{"compound": "SrOsIrSe6", "space_group": "P312, trigonal", "method": "DFT (PBEsol)", "incompressibility [GPa]": 63}